Compound, Space group, System, Theory, Average outward relaxation of the first-neighbor shell around the defect [Å], Maximum host-atom displacement [Å]
orthorhombic MoNbTaP3, Amm2, "neutral vacant phosphorus site (Va_P) (next to 2 Nb and 4 Ta), supercell of 30 atoms", r2SCAN meta-GGA, 0.015, 0.048
hexagonal GaMnTiC, P-6m2, "neutral vacant titanium site (Va_Ti), supercell of 32 atoms", r2SCAN meta-GGA, 0.009, 0.091
hexagonal Zn3YP3, P6_3/mmc, "neutral vacant zinc site (Va_Zn) (4-fold site), supercell of 42 atoms", r2SCAN meta-GGA, 0.009, 0.537
rhombohedral SnGeBi2Te5, R3m, "neutral vacant germanium site (Va_Ge), supercell of 36 atoms", r2SCAN+rVV10, -0.039, 0.281
triclinic W2Ta2S7Te, P1, "neutral vacant sulfur site (Va_S) (site 6 of 7), supercell of 24 atoms", r2SCAN+D3(BJ), -0.120, 0.168
trigonal ordered Ta0.5Nb0.5N, P-3m1, "neutral vacant niobium site (Va_Nb), supercell of 36 atoms", r2SCAN meta-GGA, 0.057, 0.155
orthorhombic Mo2WNb3, Cmmm, "neutral vacant niobium site (Va_Nb) (next to 4 Nb and 4 W), supercell of 24 atoms", r2SCAN meta-GGA, -0.053, 0.076
SrMg2Y, P4/mmm, "neutral Sr vacancy, 32-atom cell", r2SCAN meta-GGA, -0.037, 0.106
tetragonal WTi2Si2, P4/mbm, "neutral vacant tungsten site (Va_W), supercell of 30 atoms", r2SCAN meta-GGA, -0.032, 0.099
hexagonal AlCa3Na3P4, P6_3mc, "neutral phosphorus-on-aluminum antisite defect (P_Al), supercell of 44 atoms", r2SCAN meta-GGA, 0.014, 0.213
Pt2CuGa, P4/mmm, "neutral Ga vacancy, 32-atom cell", r2SCAN meta-GGA, -0.018, 0.095
InSn3Te4, P4/mmm, "neutral Te vacancy (next to 6 Sn), 32-atom cell", DFT (PBEsol), -0.166, 0.658